HSE06 gives an In-site vacancy near the interface of Al2O3 atop In-terminated InP(001) (depth 6.5 Å into InP from interface 1 (top cation-terminated InP(001)/Al2O3 interface), bonded to 4 P) (remark: one site in one model; a metastable level; the defect moves or rebonds away from this site; not converged with the cell's size; this method missed its lab check) a transition level above valence band of InP (+1/0) of 1.31 eV, a transition level below conduction band of InP (+1/0) of 0.01 eV, a transition level above valence band of amorphous Al2O3 (+1/0) of 3.09 eV and a transition level below conduction band of amorphous Al2O3 (+1/0) of 2.35 eV.